{"compound": "H₃O⁺-mediated acid hydrolysis of Si(OH)₃-Cl at the silicon–chlorine bond in aqueous media", "system": "microsolvated by 3 extra waters, 1 mol/L etchant, associative route", "method": "r2SCAN-D4/SMD//B3LYP-D4", "remark": "this method missed its lab check; the change with temperature is unreliable; probably too high, as the hydronium must stay beside the bond", "log10 k (Eyring, per bond, k in s⁻¹, 80 °C, 1 M etchant)": 1.8, "log10 k (Eyring, per bond, k in s⁻¹, 160 °C, 1 M etchant)": 1.9}
{"compound": "cleavage of the Ge–O bond by HF in water for the GeH₂(SiH₃)-OH cluster model of SiGe", "system": "microsolvated by 3 extra waters, 1 mol/L etchant, associative route", "method": "ωB97M-V/C-PCM//B3LYP-D4", "remark": "this method missed its lab check; the change with temperature is unreliable", "log10 k (Eyring, per bond, k in s⁻¹, 80 °C, 1 M etchant)": 1.0}
{"compound": "Si–Si bond cleavage by water in the Si cluster model Si(OH)₃-SiH₂OH in the aqueous phase", "system": "associative reaction in pure water with 3 more waters included explicitly", "method": "ωB97M-V/C-PCM//B3LYP-D4", "remark": "this method missed its lab check; the change with temperature is unreliable", "lg(k/s⁻¹) per bond from Eyring theory in pure H2O at 80 °C": -5.0, "lg(k/s⁻¹) per bond from Eyring theory in pure H2O at 160 °C": -3.6}
{"compound": "aqueous WO₂(OH)-OWO₂OH + OH⁻ reaction (W–O cleavage, WO₃ cluster model)", "system": "1 further explicit water, etchant at 1 mol/L, hydrolysis", "method": "ωB97M-V/C-PCM//B3LYP-D4", "remark": "this method missed its lab check; the change with temperature is unreliable; the metal has fewer neighbors than in many solids, so may react far more easily than its film; the metal may hold too few waters; with so few waters the separated reactants lie too high, so the etchant seems too reactive; ωB97M-V's barriers on metals are below measured ones; forms with a further bridge, which can be much lower, were left out", "log10 k (Eyring, per bond, k in s⁻¹, 80 °C, 1 M etchant)": 12.9}
{"compound": "reaction of H₃PO₄ with the tin silicate model compound Sn(OH)₃-OSi(OH)₃ to break the Sn–O bond under aqueous conditions", "system": "3 additional explicit waters, etchant concentration 1 mol/L, via initial coordination of the entering group to the metal", "method": "LC-ωPBE-D3(BJ)/SMD//B3LYP-D4", "remark": "this method missed its lab check; the change with temperature is unreliable; the vibrations don't confirm a saddle; the metal has fewer neighbors than in many solids, so may react far more easily than its film; the metal may hold too few waters; ωB97M-V's barriers on metals are below measured ones; forms with a further bridge, which can be much lower, were left out", "log10 k (Eyring, per bond, k in s⁻¹, 80 °C, 1 M etchant)": 5.0, "log10 k (Eyring, per bond, k in s⁻¹, 160 °C, 1 M etchant)": 6.6}
{"compound": "aqueous cleavage of the Si-N bond of Si(NH2)3-N(SiH3)2 (a cluster model of silicon nitride) by water (helped by NH4⁺)", "system": "microsolvated by 3 extra waters, 1 mol/L etchant, associative route", "method": "ωB97M-V/C-PCM//B3LYP-D4", "remark": "this method missed its lab check; the change with temperature is unreliable; probably overstates the barrier, as another protonated group would leave first; another path, with a much lower barrier, may be taken instead; ωB97M-V's Si-N barriers are far below those from measured etch rates", "log10 k (Eyring, per bond, k in s⁻¹, 80 °C, 1 M etchant)": 0.0}
{"compound": "aqueous-phase hydrolysis of the Si-O linkage by H₃O⁺ in the Si(OH)₂F-OSiH₃ cluster representing SiO₂", "system": "microsolvated by 6 extra waters, 1 mol/L etchant, associative route", "method": "LC-ωPBE-D3(BJ)/SMD//B3LYP-D4", "remark": "this method missed its lab check; the change with temperature is unreliable; probably too high, as the hydronium must stay beside the bond", "log10 k (Eyring, per bond, k in s⁻¹, 80 °C, 1 M etchant)": 0.7, "log10 k (Eyring, per bond, k in s⁻¹, 160 °C, 1 M etchant)": 0.9}
{"compound": "Si–O bond-breaking reaction with two HF in aqueous etching of SiO₂, modeled by the SiF₃-OSi(OH)₃ cluster", "system": "3 extra explicit H2O, [preassociated etchant] = 1 M, associative mechanism", "method": "LC-ωPBE-D3(BJ)/SMD//B3LYP-D4", "remark": "this method missed its lab check; the change with temperature is unreliable", "log10 of the per-bond transition state theory rate in s⁻¹ at 80 °C with 1 M preformed etchant complex": 5.0}
{"compound": "H₂F₃⁻-mediated Si–N bond breaking in the Si(OH)₃-NH₂ cluster model of silicon nitride in water", "system": "microsolvated by 3 extra waters, 1 mol/L etchant, associative route", "method": "r2SCAN-D4/SMD//B3LYP-D4", "remark": "this method missed its lab check; the change with temperature is unreliable; ωB97M-V's Si-N barriers are far below those from measured etch rates", "log10 k (Eyring, per bond, k in s⁻¹, 80 °C, 1 M etchant)": 9.5}
{"compound": "the aqueous cleavage of the Si-N bond of SiF3-NHSi(OH)3 (a cluster model of silicon nitride) by HF", "system": "3 further explicit waters, etchant at 1 mol/L, associative path", "method": "LC-ωPBE-D3(BJ)/SMD//B3LYP-D4", "remark": "this method missed its lab check; the change with temperature is unreliable; ωB97M-V's Si-N barriers are far below those from measured etch rates", "log10 k (Eyring, per bond, k in s⁻¹, 80 °C, 1 M etchant)": 6.9}
{"compound": "the aqueous oxidation of the Si-Si bond of SiH3-SiH3 (a cluster model of silicon) by HO2⁻", "system": "3 further explicit waters, etchant at 1 mol/L, multistep oxidation", "method": "ωB97M-V/C-PCM//B3LYP-D4", "remark": "this method missed its lab check; the change with temperature is unreliable", "log10 k (Eyring, per bond, k in s⁻¹, 80 °C, 1 M etchant)": 5.4}
{"compound": "Si cluster model Si(SiH₃)₂F-H undergoing Si-H oxidation by H₂O₂ in water", "system": "3 extra explicit H2O, [etchant] = 1 M, multistep oxidation pathway", "method": "r2SCAN-D4/SMD//B3LYP-D4", "remark": "this method missed its lab check; the change with temperature is unreliable", "log10 k (Eyring, per bond, k in s⁻¹, 80 °C, 1 M etchant)": 2.2}
{"compound": "OH⁻-mediated Si–N bond breaking in the Si(NHSiH₃)(NH₂)₂-NH₂ cluster model of silicon nitride in water", "system": "microsolvated by 3 extra waters, 1 mol/L etchant, associative route", "method": "ωB97M-V/C-PCM//B3LYP-D4", "remark": "this method missed its lab check; the change with temperature is unreliable; ωB97M-V's Si-N barriers are far below those from measured etch rates", "log10 k (Eyring, per bond, k in s⁻¹, 80 °C, 1 M etchant)": 1.8}
{"compound": "aqueous cleavage of the Hf-O bond of Hf(OH)3-OY(OH)2(H2O) (a cluster model of doped or mixed HfO2) by OH⁻", "system": "microsolvated by 3 additional H2O, c(etchant) = 1 mol/L, bond hydrolysis", "method": "ωB97M-V/C-PCM//B3LYP-D4", "remark": "this method missed its lab check; the change with temperature is unreliable; the metal has fewer neighbors than in many solids, so may react far more easily than its film; the metal may hold too few waters; ωB97M-V's barriers on metals are below measured ones; forms with a further bridge, which can be much lower, were left out", "log10 k (Eyring, per bond, k in s⁻¹, 80 °C, 1 M etchant)": 0.7}
{"compound": "aqueous Si(CH₃)₂(NH₂)-NHSiH₃ + HF₂⁻ reaction (Si–N cleavage, SiCN cluster model)", "system": "microsolvated by 3 extra waters, 1 mol/L etchant, associative route", "method": "r2SCAN-D4/SMD//B3LYP-D4", "remark": "this method missed its lab check; the change with temperature is unreliable; probably overstates the barrier, as another protonated group would leave first; ωB97M-V's Si-N barriers are far below those from measured etch rates", "log10 k (Eyring, per bond, k in s⁻¹, 80 °C, 1 M etchant)": 2.4}
{"compound": "the aqueous cleavage of the Si-H bond of Si(OSiH3)2(SiH3)-H (a cluster model of silicon's native oxide) by water", "system": "3 further explicit waters, in pure water, associative path", "method": "ωB97M-V/C-PCM//B3LYP-D4", "remark": "this method missed its lab check; the change with temperature is unreliable", "lg(k/s⁻¹) per bond from Eyring theory in pure H2O at 80 °C": -4.3, "lg(k/s⁻¹) per bond from Eyring theory in pure H2O at 160 °C": -2.9}
{"compound": "Si-N hydrolysis in Si(NHSiH₃)₃-NH₂ (SiN cluster model, aqueous, F⁻-assisted)", "system": "microsolvated by 3 extra waters, 1 mol/L etchant, associative route", "method": "r2SCAN-D4/SMD//B3LYP-D4", "remark": "this method missed its lab check; the change with temperature is unreliable; ωB97M-V's Si-N barriers are far below those from measured etch rates", "log10 k (Eyring, per bond, k in s⁻¹, 80 °C, 1 M etchant)": -2.4}
{"compound": "Si-N bond breaking by acid hydrolysis (H₃O⁺ in water, Si3N4 cluster model Si(NH₂)(OH)₂-NH₂)", "system": "microsolvated by 3 extra waters, 1 mol/L etchant, associative route", "method": "r2SCAN-D4/SMD//B3LYP-D4", "remark": "this method missed its lab check; the change with temperature is unreliable; ωB97M-V's Si-N barriers are far below those from measured etch rates", "log10 k (Eyring, per bond, k in s⁻¹, 80 °C, 1 M etchant)": 8.3, "log10 k (Eyring, per bond, k in s⁻¹, 160 °C, 1 M etchant)": 9.4}
{"compound": "the aqueous cleavage of the Ge-Si bond of GeHF2-SiH3 (a cluster model of SiGe) by HF", "system": "3 further explicit waters, etchant at 1 mol/L, direct path with no adduct", "method": "DLPNO-CCSD(T)/CBS//B3LYP-D4 plus ωB97M-V/SMD solvation", "remark": "this method missed its lab check; the change with temperature is unreliable; ωB97M-V's barriers for Ge and SiGe are far above those from measured etch rates", "log10 k (Eyring, per bond, k in s⁻¹, 80 °C, 1 M etchant)": -19.0}
{"compound": "Si-Si bond-breaking attack of HF₂⁻(aq) on the Si(OH)₃-SiH₃ cluster model of silicon", "system": "microsolvated by 2 extra waters, 1 mol/L etchant, associative route", "method": "PBE0-D3(BJ)/SMD//B3LYP-D4", "remark": "this method missed its lab check; the change with temperature is unreliable", "log10 k (Eyring, per bond, k in s⁻¹, 80 °C, 1 M etchant)": 3.5}
{"compound": "HF-promoted aqueous hydrolysis of Si(OH)₂F-F at the Si-F bond", "system": "microsolvated by 3 extra waters, 1 mol/L etchant, associative route", "method": "LC-ωPBE-D3(BJ)/SMD//B3LYP-D4", "remark": "this method missed its lab check; the change with temperature is unreliable", "log10 k (Eyring, per bond, k in s⁻¹, 80 °C, 1 M etchant)": 3.0}
{"compound": "Si-Si bond oxidation in an aqueous medium with HO₂⁻ as the oxidant (silicon represented by a SiH₂(OH)-SiF₃ cluster)", "system": "3 extra explicit H2O, [etchant] = 1 M, multistep oxidation pathway", "method": "DLPNO-CCSD(T)/CBS//B3LYP-D4 plus ωB97M-V/SMD solvation", "remark": "this method missed its lab check; the change with temperature is unreliable", "log10 k (Eyring, per bond, k in s⁻¹, 80 °C, 1 M etchant)": 8.4}
{"compound": "aqueous-phase reaction of the OH⁻ anion with the cyclic silicon nitride cluster Si(OH)₂NH(SiH₂NH)₂ that breaks the Si–N bond of Si(OH)₂-NH", "system": "microsolvated by 3 extra waters, 1 mol/L etchant, associative route", "method": "LC-ωPBE-D3(BJ)/SMD//B3LYP-D4", "remark": "this method missed its lab check; the change with temperature is unreliable; ωB97M-V's Si-N barriers are far below those from measured etch rates", "log10 k (Eyring, per bond, k in s⁻¹, 80 °C, 1 M etchant)": 2.8}
{"compound": "aqueous GaCl₂(H₂O)-AsH₂ + OH⁻ reaction (Ga–As cleavage, GaAs cluster model)", "system": "microsolvated by 3 additional H2O, c(etchant) = 1 mol/L, bond hydrolysis", "method": "r2SCAN-D4/SMD//B3LYP-D4", "remark": "this method missed its lab check; the change with temperature is unreliable; the metal has fewer neighbors than in many solids, so may react far more easily than its film; the metal may hold too few waters; ωB97M-V's barriers on metals are below measured ones", "log10 k (Eyring, per bond, k in s⁻¹, 80 °C, 1 M etchant)": -2.4}
{"compound": "Ge-Si bond oxidation in an aqueous medium with HO₂⁻ as the oxidant (SiGe represented by a GeH₃-SiH₃ cluster)", "system": "3 extra explicit H2O, [etchant] = 1 M, multistep oxidation pathway", "method": "DLPNO-CCSD(T)/CBS//B3LYP-D4 plus ωB97M-V/SMD solvation", "remark": "this method missed its lab check; the change with temperature is unreliable; ωB97M-V's barriers for Ge and SiGe are far above those from measured etch rates", "log10 k (Eyring, per bond, k in s⁻¹, 80 °C, 1 M etchant)": 6.1}
{"compound": "aqueous oxidation of the Si-Si bond of Si(SiH3)(CH3)(OH)-SiH3 (a cluster model of silicon with carbon) by peracetic acid", "system": "3 extra explicit H2O, [etchant] = 1 M, multistep oxidation pathway", "method": "ωB97M-V/C-PCM//B3LYP-D4", "remark": "this method missed its lab check; the change with temperature is unreliable", "log10 k (Eyring, per bond, k in s⁻¹, 80 °C, 1 M etchant)": -4.2}
{"compound": "cleavage of the Si–C bond in Si(CH₂SiH₃)₂F-CH₂SiH₃ (model cluster for SiC or SiCO) by aqueous F⁻", "system": "microsolvated by 3 extra waters, 1 mol/L etchant, associative route", "method": "PBE0-D3(BJ)/SMD//B3LYP-D4", "remark": "this method missed its lab check; the change with temperature is unreliable", "log10 k (Eyring, per bond, k in s⁻¹, 80 °C, 1 M etchant)": -12.8}
{"compound": "the aqueous cleavage of the Si-Si bond of SiH3-SiH3 (a cluster model of silicon) by acid hydrolysis with H3O⁺", "system": "3 further explicit waters, etchant at 1 mol/L, direct path with no adduct", "method": "ωB97M-V/C-PCM//B3LYP-D4", "remark": "this method missed its lab check; the change with temperature is unreliable; probably too high, as the hydronium must stay beside the bond", "log10 k (Eyring, per bond, k in s⁻¹, 80 °C, 1 M etchant)": -14.8, "log10 k (Eyring, per bond, k in s⁻¹, 160 °C, 1 M etchant)": -11.3}
{"compound": "reaction of OH⁻(aq) with the silicon nitride model cage Si₄(NH)₆ that breaks the Si–N bond of SiH-NH at one corner (remaining corners terminated with H)", "system": "microsolvated by 3 extra waters, 1 mol/L etchant, associative route", "method": "ωB97M-V/C-PCM//B3LYP-D4", "remark": "this method missed its lab check; the change with temperature is unreliable; ωB97M-V's Si-N barriers are far below those from measured etch rates", "log10 k (Eyring, per bond, k in s⁻¹, 80 °C, 1 M etchant)": 4.5}
{"compound": "aqueous Sn(OH)₂F-OSn(OH)₃ + OH⁻ reaction (Sn–O cleavage, SnO₂ cluster model)", "system": "microsolvated by 3 additional H2O, c(etchant) = 1 mol/L, bond hydrolysis", "method": "LC-ωPBE-D3(BJ)/SMD//B3LYP-D4", "remark": "this method missed its lab check; the change with temperature is unreliable; the metal has fewer neighbors than in many solids, so may react far more easily than its film; the metal may hold too few waters; ωB97M-V's barriers on metals are below measured ones; forms with a further bridge, which can be much lower, were left out", "log10 k (Eyring, per bond, k in s⁻¹, 80 °C, 1 M etchant)": 5.7}
{"compound": "aqueous oxidation of the Ge-Ge bond of GeH2(GeH3)-GeH3 (a cluster model of germanium) by peracetic acid with HF", "system": "one-step oxidation mechanism, with 3 additional explicit waters, etchant as a preformed complex at 1 M", "method": "LC-ωPBE-D3(BJ)/SMD//B3LYP-D4", "remark": "this method missed its lab check; the change with temperature is unreliable; B3LYP-D4 and ωB97M-V disagree, so the saddle may be misplaced; ωB97M-V's barriers for Ge and SiGe are far above those from measured etch rates", "log10 of the per-bond transition state theory rate in s⁻¹ at 80 °C with 1 M preformed etchant complex": -14.9}
{"compound": "aqueous Sn(OH)₃-OSn(OH)₃ + H₂PO₄⁻ reaction (Sn–O cleavage, SnO₂ cluster model)", "system": "3 additional explicit waters, etchant concentration 1 mol/L, via initial coordination of the entering group to the metal", "method": "LC-ωPBE-D3(BJ)/SMD//B3LYP-D4", "remark": "this method missed its lab check; the change with temperature is unreliable; the metal has fewer neighbors than in many solids, so may react far more easily than its film; the metal may hold too few waters; ωB97M-V's barriers on metals are below measured ones; forms with a further bridge, which can be much lower, were left out", "log10 k (Eyring, per bond, k in s⁻¹, 80 °C, 1 M etchant)": 6.2, "log10 k (Eyring, per bond, k in s⁻¹, 160 °C, 1 M etchant)": 7.3}